r²SCAN predicts that MnRh4In3 (space group #229) has a ρ of 10.60 g/cm3, a decomposition energy (negative if stable) of 5 meV atom⁻¹, a cohesion energy of 4.56 eV/atom and a total DOS at the Fermi energy of 0.18 per eV per atom.

r²SCAN predicts that YPdAu2 (space group #123) has a ρ of 12.85 g/cm3, a decomposition energy (negative if stable) of 131 meV atom⁻¹, a cohesion energy of 4.45 eV/atom and a total DOS at the Fermi energy of 0.51 per eV per atom.

r²SCAN predicts that Ta5N6 (space group #193) has a ρ of 13.53 g/cm3, a decomposition energy (negative if stable) of 18 meV atom⁻¹, a cohesion energy of 7.54 eV/atom and a total DOS at the Fermi energy of 0.35 per eV per atom.

r²SCAN gives TmTaGe (space group P4/nmm) a ρ of 11.48 g/cm3, a decomposition energy (negative if stable) of -7 meV atom⁻¹ and a total DOS at the Fermi energy of 0.35 per eV per atom.

r2SCAN+rVV10 predicts that BaPt (space group #194) has a ρ of 9.24 g/cm3, a decomposition energy (negative if stable) of -31 meV atom⁻¹, a cohesion energy of 5.03 eV/atom and a total DOS at the Fermi energy of 0.24 per eV per atom.

GGA-PBEsol gives ErZn2 (space group #74) a ρ of 8.88 g/cm3, a decomposition energy (negative if stable) of -41 meV atom⁻¹ and a total DOS at the Fermi energy of 0.58 per eV per atom.

r2SCAN+rVV10 predicts that Ag2Cu2TiS4 (space group #121) has a ρ of 4.91 g/cm3, a decomposition energy (negative if stable) of 0 meV atom⁻¹ and a cohesion energy of 4.19 eV/atom.

r²SCAN gives C15 HfNi2 (space group Fd-3m) a ρ of 12.15 g/cm3, a decomposition energy (negative if stable) of 42 meV atom⁻¹, a cohesion energy of 5.68 eV/atom and a total DOS at the Fermi energy of 0.57 per eV per atom.

In experiments on N2O (solid, Pa-3), the density is 1.605 g/cm³ (78 K). rev-vdW-DF2 predicts that nitrous oxide (N2O) (space group #62) has a ρ of 1.52 g/cm3 and a decomposition energy (negative if stable) of 190 meV atom⁻¹.

r²SCAN predicts that Na3OI (space group #221) has a ρ of 3.45 g/cm3, a decomposition energy (negative if stable) of -1 meV atom⁻¹ and a cohesion energy of 2.89 eV/atom.

Experimentally, PdF2 (P42/mnm) has a density of 5.76 g/cm³ (tetragonal, 298 K). Experimentally, PdF2 (phase not stated) has a cohesive energy of 3.46 eV per atom (heats of formation). r²SCAN predicts that tetragonal palladium(II) fluoride has a ρ of 5.69 g/cm3, a decomposition energy (negative if stable) of -92 meV atom⁻¹ and a cohesion energy of 3.36 eV/atom.

Measurements on Na5P3O10·6H2O (P-1) find a density of 2.1 g/cm³ (triclinic, single crystal). r2SCAN+rVV10 predicts that Na5P3O10·6H2O (space group P-1) has a ρ of 2.16 g/cm3, a decomposition energy (negative if stable) of 13 meV atom⁻¹ and a cohesion energy of 4.26 eV/atom.

r²SCAN gives Ti8Al (space group #139) a ρ of 4.42 g/cm3, a decomposition energy (negative if stable) of 54 meV atom⁻¹, a cohesion energy of 4.64 eV/atom and a total DOS at the Fermi energy of 1.03 per eV per atom.

r²SCAN predicts that strontium orthotellurate (Sr3TeO6) (space group #14) has a ρ of 5.42 g/cm3, a decomposition energy (negative if stable) of 6 meV atom⁻¹ and a cohesion energy of 5.02 eV/atom.

r2SCAN+U gives KV(HPO4)(PO4) (space group #7) a ρ of 2.78 g/cm3 and a decomposition energy (negative if stable) of 69 meV atom⁻¹.

r²SCAN predicts that RePt2 (space group #71) has a ρ of 21.50 g/cm3, a decomposition energy (negative if stable) of 51 meV atom⁻¹, a cohesion energy of 6.34 eV/atom and a total DOS at the Fermi energy of 0.58 per eV per atom.

r²SCAN predicts that Zr4TlC3 (space group P63/mmc) has a ρ of 7.94 g/cm3, a decomposition energy (negative if stable) of 1 meV atom⁻¹, a cohesion energy of 6.86 eV/atom and a total DOS at the Fermi energy of 0.23 per eV per atom.

r2SCAN+rVV10 gives Na2PtSe2 (space group #36) a ρ of 6.04 g/cm3, a decomposition energy (negative if stable) of -30 meV atom⁻¹ and a cohesion energy of 3.69 eV/atom.

r²SCAN gives Pa2Pt (space group #69) a ρ of 16.01 g/cm3, a decomposition energy (negative if stable) of 18 meV atom⁻¹, a cohesion energy of 6.78 eV/atom and a total DOS at the Fermi energy of 1.40 per eV per atom.

r2SCAN+U predicts that Tl2Cu3(SeO3)6 (space group #2) has a ρ of 5.39 g/cm3 and a decomposition energy (negative if stable) of -9 meV atom⁻¹.

Experimentally, ZnSe (F-43m) has a density of 5.27 g/cm³ (Irtran 4) and a cohesive energy of 124.5 kcal/mol. r²SCAN gives zinc selenide (ZnSe) (space group #225) a ρ of 6.38 g/cm3, a decomposition energy (negative if stable) of 319 meV atom⁻¹, a cohesion energy of 2.53 eV/atom and a total DOS at the Fermi energy of 0.23 per eV per atom.

r2SCAN+U predicts that NiTa2O6 (space group P42/mnm) has a ρ of 8.41 g/cm3 and a decomposition energy (negative if stable) of -35 meV atom⁻¹.

r²SCAN gives MnCo2Ga3 (space group P4/mmm) a ρ of 8.52 g/cm3, a decomposition energy (negative if stable) of 54 meV atom⁻¹, a cohesion energy of 3.71 eV/atom and a total DOS at the Fermi energy of 0.44 per eV per atom.

r²SCAN predicts that NiVF6 (space group #148) has a ρ of 3.91 g/cm3, a decomposition energy (negative if stable) of -23 meV atom⁻¹ and a cohesion energy of 4.64 eV/atom.